First-principles data

Formula & Space group & Case & Method & Remark & Result \\
\hline
GeSi₇ & C2/m & biaxial ε_∥ = +0.75%, (010) plane & PBEsol & - & strain-induced change in total energy 1.407 meV per atom; average in-plane stress (tensile positive) 1.477 GPa \\
PbSnO₂ (lead tin oxide) & - & freestanding sheet, +1.5% uniaxial strain along the shortest lattice vector, other dimensions fixed & revPBE & - & strain-induced change in total energy 0.459 meV per atom; σ_2D (uniaxial, tensile positive) 0.420 N/m \\
Ti₂CN & P4/mmm & biaxial ε_∥ = +2%, (001) plane & LDA (VWN) & doubtful: it includes the strain energy of another functional's geometry & strain-induced change in total energy 28.32 meV per atom \\
CoPt₂NiSi₄ (cobalt platinum nickel silicide) & Pm & ε = -3% along [001], all other strain components zero & MACE-MPA-0 (machine-learned potential) & - & strain-induced change in total energy 10.72 meV per atom; uniaxial tensile stress (negative in compression) -8.802 GPa \\